Compound, Space group, Case, Functional, Remark, Result
triclinic C5H5NO3, P-1, -, HSE06+D3(BJ), -, theoretical direct band gap 4.722 eV
hexagonal As2Hf6Ni, P-62m, lattice fixed to that of Ti6NiAs2, vdW-DF2, -, density of states N(E) averaged over approximately EF ± 0.2 eV 0.623 states/eV per atom
trigonal Ge7Si2Sn7, P3m1, "(10-10)-plane biaxial strain: -3%, cell clamped out of plane", DFT-r2SCAN, -, average nearest-neighbour interatomic distance 2.497 Å; minimum distance from Si to its nearest neighbors 2.344 Å; longest center-to-vertex distance in the Si coordination polyhedron 2.573 Å
rhombohedral F3H6O3V, R3m, pressurized to 3 GPa, PET-OMat-S+D3(BJ) (machine-learned potential), -, atomic volume 8.7 Å³ per atom
cubic Ni2Se4Si, Fd-3m, -, DFT-r2SCAN, -, ΔHf -0.26 eV/atom
cubic Ca6HfS8, Fm-3m, -1.5% strain applied along the [111] axis, WC, -, mh* (harmonic average over directions) 0.617 m_e
Sc3As2Se, P-3m1, +1% uniaxial strain along [11-20], DFT-PBEsol, -, reflectivity at 589 nm 35.85 %; real part of the complex refractive index at 589 nm 3.286; extinction coefficient at 589 nm 1.456; real part of the complex refractive index at 193 nm 1.834; extinction coefficient at 193 nm 2.023
CAl4F6O, R3m, -, HSEsol, -, electron effective mass m* 2.00 m_e
tetragonal BeCd3Te4, I-42m, -, DFT-HSE06, -, theoretical direct band gap 1.999 eV
Ag7Cu, Pmmm, -, PET-OMAD-S (machine-learned potential), -, softest optical mode frequency at q = 0 (negative if unstable) 62.62 1/cm
trigonal AuBiPb, P3m1, -, MACE-MPA-0 (machine-learned potential), without LO-TO splitting, highest phonon wavenumber at q = 0 (without LO–TO splitting) 114 1/cm
HfTi2SnS8, P3m1, -, DFT-HSE06, -, theoretical energy band gap 1.25 eV